Q: What does DFT (PBEsol) give for CaMn2P2 (11-20) in #164 (3.7 Å thin film)?
A: The average nearest-neighbor distance ⟨dNN⟩ is 2.344 Å, the slab thickness between the outermost nuclei is 2.066 Å and the shortest interatomic distance is 2.230 Å.

Q: What does DFT (PBEsol) give for a sheet of SnPb3S2Se2?
A: The average nearest-neighbor distance ⟨dNN⟩ is 2.703 Å, the vertical height h between the lowest and highest atoms is 2.787 Å, the cell length a is 8.470 Å, the cell length b is 8.544 Å, the mean nearest-neighbour (NN) distance of tin for a coordination number of 3 is 2.702 Å and the mean nearest-neighbour (NN) distance of lead for a coordination number of 3 is 2.881 Å.

Q: What does DFT (PBEsol) give for the (001) surface of Co in Fm-3m (19.1 Å film)?
A: The average nearest-neighbor distance ⟨dNN⟩ is 2.431 Å, the slab thickness between the outermost nuclei is 17.20 Å and the shortest interatomic distance is 2.403 Å.

Q: What does DFT (PBEsol) give for N2TaW (11-20) in #156 (6.1 Å thin film)?
A: The average nearest-neighbor distance ⟨dNN⟩ is 1.967 Å, the slab thickness between the outermost nuclei is 4.938 Å and the shortest interatomic distance is 1.926 Å.

Task: estimate the DFT (PBEsol) result for Al3As4Ga2P (100) in #119 (4.0 Å thin film).
Answer: average nearest-neighbor distance ⟨dNN⟩ 2.372 Å, slab thickness between the outermost nuclei 2.737 Å and shortest interatomic distance 2.288 Å

Task: estimate the r²SCAN+D3(BJ) result for a 2D form of O6Sn5Zn in #6 (1-layer).
Answer: average nearest-neighbor distance ⟨dNN⟩ 2.120 Å, vertical height h between the lowest and highest atoms 2.480 Å, cell length a 3.947 Å and cell length b 10.92 Å

Task: estimate the DFT (PBEsol) result for NaPb3 (111) in #221 (8.4 Å thin film).
Answer: average nearest-neighbor distance ⟨dNN⟩ 3.368 Å, slab thickness between the outermost nuclei 5.952 Å and shortest interatomic distance 3.350 Å

Task: estimate the DFT (PBEsol) result for the (11-20) surface of PbSiGe2 in R3m (6.3 Å film).
Answer: average nearest-neighbor distance ⟨dNN⟩ 2.525 Å, slab thickness between the outermost nuclei 5.118 Å and shortest interatomic distance 2.431 Å